At the r²SCAN+rVV10 level, a surface Ga atom (bonded to 3 O, and to Cl of the adsorbate; 0.1 Å below the adsorbate-free surface's top heavy atom; one of 2 alike) beside reacted MoO2Cl2 (split into ClMoO2 (on Ga and O) and Cl (on Ga)) on clean β-Ga2O3(010) surface (adsorbate coverage of 0.73 per nm²) (remark: the surface is metastable, as it has a lower form; other products may be lower) shows a shortest Ga-O bond distance of 1.81 Å, a largest bond length d(Ga–O) of 1.86 Å and a surface–adsorbate Ga–Cl bond length of 2.41 Å.